When TlFePaO5 (P-1) is calculated with hybrid DFT (HSE06), the calculated band gap E_g is 1.1 eV.